DFT results

Compound, Case, Theory, Remark, Oxygen–sulfur bond length [Å], Adsorbate–substrate bond distance d(O–W) [Å], Height z (z = 0 at the top heavy atom of the adsorbate-free surface) [Å]
bare W(110), "O atom (bonded to S, and to W of the surface) of intact adsorbed MeSO3H, coverage 0.88 per nm²", r2SCAN+rVV10, "at best metastable, as a reacted form is lower", 1.48, 2.15, 2.3